With HSE06, we obtain for an adjacent Nb-on-W and O-on-Se substitution pair in suspended monolayer 2H-WSe$_{2}$ (remark: such sites, shapes and spins missed their lab check) a distance from the Nb atom to its nearest neighbour, O (charge 0) of 2.04 Å, a Bader charge of the Nb atom (charge 0) of 1.67 e, a distance from the O atom to its nearest neighbour, Nb (charge 0) of 2.04 Å, a Bader charge of the O atom (charge 0) of -1.18 e, a net spin moment (charge -1) of 0.0 μB and a distance from the Nb atom to its nearest neighbour, O (charge -1) of 2.09 Å.